Computed values

Compound & Space group & Case & Method & Result \\
\hline
Sr4Fe2In2O9 & Fmmm & - & PBE+U & largest single-site spin moment (m$_{max}$) 3.670 μ_B \\
vacancy-ordered double perovskite Cs$_2$PbCl$_6$ & - & ε_[111] = +1.5%, uniaxial & RPBE & average electron effective mass 0.70 m0 \\